Simulation summary

Within HSE06, Sc4BiSe3 in Pmmm (+2.4% uniaxial strain along [010], other dimensions held) is found to have a density of electronic states g(E) within roughly 0.2 eV on either side of the Fermi level of 0.461 states/eV per atom, an energy relative to the unstrained structure of 6.939 meV/atom and an axial stress under uniaxial loading (tensile positive) of 3.994 GPa.
An atomically thin sheet of Na3Ga3Se4Te2 was studied in PBEsol+D3(BJ), where its density of electronic states g(E) within roughly 0.2 eV on either side of the Fermi level equals 0.316 states/eV per atom.
A15 Ti3Ir (-1% uniaxial strain along [001]) was studied in HSEsol, where its density of electronic states g(E) within roughly 0.2 eV on either side of the Fermi level equals 0.779 states/eV per atom, its energy relative to the unstrained structure equals -0.743 meV/atom and its axial stress under uniaxial loading (tensile positive) equals 1.203 GPa.
Within LDA, In2CuVS4 in Amm2 is found to have a density of electronic states g(E) within roughly 0.2 eV on either side of the Fermi level of 0.396 states/eV per atom, a degree of spin polarisation around EF of 29.52 % and a largest atomic spin magnetic moment of 1.427 μB.
PuGe in Pnma (+0.5% biaxial strain in the (100) plane) was studied in HSE12, where its density of electronic states g(E) within roughly 0.2 eV on either side of the Fermi level equals 0.268 states/eV per atom, its degree of spin polarisation around EF equals 6.63 % and its largest atomic spin magnetic moment equals 5.018 μB.
Within rev-vdW-DF2, V2TiS4Se2 in P3m1 is found to have a density of electronic states g(E) within roughly 0.2 eV on either side of the Fermi level of 0.533 states/eV per atom, a degree of spin polarisation around EF of -42.10 % and a largest atomic spin magnetic moment of 0.729 μB.
Within PBEsol+D3(BJ), Cs3RbK2Bi2 in P3m1 is found to have a density of electronic states g(E) within roughly 0.2 eV on either side of the Fermi level of 0.685 states/eV per atom.
Within r2SCAN, Fe2Pd2Ni5 in C2/m (+3% biaxial strain in the (010) plane, other dimensions held) is found to have a density of electronic states g(E) within roughly 0.2 eV on either side of the Fermi level of 0.707 states/eV per atom, a degree of spin polarisation around EF of -60.97 %, a largest atomic spin magnetic moment of 3.304 μB, an energy relative to the unstrained structure of 25.68 meV/atom and a direction-averaged in-plane stress σip (positive for tension) of 10.62 GPa.
Sr2AgSn in P21/m was studied in PBEsol, where its density of electronic states g(E) within roughly 0.2 eV on either side of the Fermi level equals 0.625 states/eV per atom, its G_VRH equals 16.68 GPa, its E_Hill equals 42.67 GPa, its VRH Poisson's ratio equals 0.279, its vL (polycrystal) equals 3.242 km/s and its transverse wave speed cT in a polycrystalline solid equals 1.795 km/s.
Within LDA, MnAu3Ga in P2_1/m (no spin) is found to have a density of electronic states g(E) within roughly 0.2 eV on either side of the Fermi level of 1.555 states/eV per atom.
W2TiSe6 in P-6m2 (on the lattice of W2TiS6) was studied in r2SCAN+rVV10, where its density of electronic states g(E) within roughly 0.2 eV on either side of the Fermi level equals 0.141 states/eV per atom.
Gd2Pd6In in P-3m1 (-0.75% uniaxial strain along [0001]) was studied in r2SCAN (remark: doubtful), where its density of electronic states g(E) within roughly 0.2 eV on either side of the Fermi level equals 0.355 states/eV per atom.
NbSb in P2_13 was studied in HSE06, where its density of electronic states g(E) within roughly 0.2 eV on either side of the Fermi level equals 0.585 states/eV per atom, its G_VRH equals 83.06 GPa, its E_Hill equals 211.0 GPa, its stiffness matrix element C11 equals 268.4 GPa, its stiffness matrix element C12 equals 95.35 GPa and its stiffness matrix element C44 equals 80.84 GPa.
As measured, Fe3Al (Fm-3m) has an ordered moment of 2.14 μB (for Fe, Fe I site). Fe3Al in Fm-3m was studied in vdW-DF-cx, where its density of electronic states g(E) within roughly 0.2 eV on either side of the Fermi level equals 0.911 states/eV per atom, its ⟨vF⟩ equals 2.355 10⁵ m/s, its degree of spin polarisation around EF equals -38.59 % and its largest atomic spin magnetic moment equals 2.316 μB.
Within r2SCAN, CaAgSb in P-6m2 is found to have a density of electronic states g(E) within roughly 0.2 eV on either side of the Fermi level of 0.150 states/eV per atom.
Within HSE06, MgHfCu4 in F-43m is found to have a density of electronic states g(E) within roughly 0.2 eV on either side of the Fermi level of 0.246 states/eV per atom.